Computed values

Within DFT-PBEsol, PbSnSSe (11-20) (space group R3m) (6.3 Å thick layer) is found to have a surface energy per unit area of 0.47 J/m^2. Within DFT-PBEsol, the (001) surface of NbWTi2O8 (space group Immm) (3.4 Å film) is found to have a surface energy per unit area of 1.09 J/m^2. Within DFT-PBE, MgNiO2 (11-20) (space group R-3m) (4.5 Å thick layer) (remark: doubtful: it includes the strain energy of another functional's geometry) is found to have a surface energy per unit area of 1.92 J/m^2. LaPtGe (110) (space group I4_1md) (6.1 Å thick layer) was studied in DFT-PBEsol (remark: doubtful: it includes the strain energy of another functional's geometry), where its surface energy per unit area equals 1.14 J/m^2.